Computed values

r2SCAN meta-GGA run on Pd6PtIn2 (Fmmm) finished: formation energy per atom = -0.39 eV per atom
r²SCAN+rVV10 run on RbKSiTe3 (P-1) finished: formation energy per atom = -0.78 eV per atom
r2SCAN meta-GGA run on filled skutterudite SrCo4Sb12 finished: formation energy per atom = -0.22 eV per atom
r2SCAN meta-GGA run on K4U5O15(TeO3)2 (P-1) finished: formation energy per atom = -2.74 eV per atom
r2SCAN meta-GGA run on Co2Sn5 (C2/c) finished: formation energy per atom = 0.18 eV per atom
r2SCAN meta-GGA run on Y3In2Al (Cmmm) finished: formation energy per atom = -0.54 eV per atom
r2SCAN meta-GGA run on NbVNi14 (P4/mmm) finished: formation energy per atom = -0.09 eV per atom
r²SCAN+rVV10 run on HgNpSnCl6 (P312) finished: formation energy per atom = -1.52 eV per atom
r2SCAN meta-GGA run on MgHfZr (P4/nmm) finished: formation energy per atom = 0.00 eV per atom
r2SCAN meta-GGA run on Sr2Mg6IrPd (Fm-3m) finished: formation energy per atom = -0.27 eV per atom
r2SCAN meta-GGA run on Li2Ti2CoIrSi2 (P-4m2) finished: formation energy per atom = -0.74 eV per atom
r2SCAN meta-GGA run on ZrIr (Pnma) finished: formation energy per atom = -0.95 eV per atom
r2SCAN meta-GGA run on BaCaAu (P21/c) finished: formation energy per atom = -0.56 eV per atom
r²SCAN+U run on NaPuMo2O8 (I-4) finished: formation energy per atom = -2.45 eV per atom
r2SCAN meta-GGA run on Na3TbEr2S6 (C2/m) finished: formation energy per atom = -2.15 eV per atom
r2SCAN meta-GGA run on Ta2W (P-3m1) finished: formation energy per atom = -0.06 eV per atom
r2SCAN meta-GGA run on Pd3Ag5Au2 (P-1) finished: formation energy per atom = -0.10 eV per atom
r2SCAN meta-GGA run on La2O2(CO3) (Ama2) finished: formation energy per atom = -3.03 eV per atom
r2SCAN meta-GGA run on Ac2PH2Br (P-3m1) finished: formation energy per atom = -1.45 eV per atom
r2SCAN meta-GGA run on Pt5Si (C2/m) finished: formation energy per atom = -0.28 eV per atom
r²SCAN+rVV10 run on BaHgSbH (P3m1) finished: formation energy per atom = -0.68 eV per atom
r²SCAN+rVV10 run on RbAlTe2 (I4/mcm) finished: formation energy per atom = -0.96 eV per atom
r²SCAN+rVV10 run on C12H16Cl2CuN4O2 (P-1) finished: formation energy per atom = -0.21 eV per atom
r2SCAN meta-GGA run on BaPt2GaSn (P4/nmm) finished: formation energy per atom = -0.84 eV per atom